Formula; Symmetry; Functional; V/N [Å³/atom]
Fe3Mo; #225; PBEsol; 11.9